Compound & Space group & Case & Method & Remark & Sharvin conductance per unit width [G₀/nm] & Ballistic Landauer conductance per cross-sectional area G/A [×10¹⁵ S/m²] & Conductance per unit cross section relative to bulk in the ballistic limit & Ratio of electrical conductivity to that of the bulk for a common constant relaxation time \\
\hline
NiSi & Pnma & free-standing 1.67 nm thick (001) film, 24 atomic layers, both faces Si-terminated and cut 0.59 Å above the next Ni layer, 300 K, current along [100] & r²SCAN & not checked against measurements; a slightly lower magnetic state may exist & 10.9 & 0.503 & 0.778 & 0.586 \\
Pd2Si & P-62m & free-standing 0.65 nm thick (11-20) film, 10 atomic layers, unlike faces with the top one Pd-terminated and cut 0.44 Å above the next Pd layer, 300 K, current along [0001] & RPBE on rescaled r2SCAN geometries & not checked against measurements & 4.66 & 0.550 & 1.16 & 0.821 \\